* Th3MgRh2Pb3 (P63mc): DFT-r2SCAN formation energy per atom -0.6 eV atom⁻¹